Y4P3 in R-3m was studied in the RPA on formation and cohesion (on PBEsol's orbitals), where its compound formation energy from RPA total energies equals -1.54 eV atom⁻¹ and its E_coh (RPA) equals 5.28 eV atom⁻¹. L12 ZrRh3 in Pm-3m was studied in the RPA on formation and cohesion (on PBEsol's orbitals) (remark: from hcp Zr), where its compound formation energy from RPA total energies equals -0.70 eV atom⁻¹. RhSb2 in P21/c was studied in the RPA on formation and cohesion (on PBEsol's orbitals), where its compound formation energy from RPA total energies equals -0.52 eV atom⁻¹ and its E_coh (RPA) equals 4.12 eV atom⁻¹. Within the RPA on formation and cohesion (on PBEsol's orbitals), gurimite (Ba3V2O8) is found to have a compound formation energy from RPA total energies of -3.02 eV atom⁻¹ and an E_coh (RPA) of 5.68 eV atom⁻¹.